Calculated properties

tetragonal LiScSn₂ in #123; r2SCAN; net magnetic moment μ: 0.00 Bohr magnetons per atom
tetragonal RaB₂S₄ in #79; r²SCAN+rVV10; net magnetic moment μ: 0.00 Bohr magnetons per atom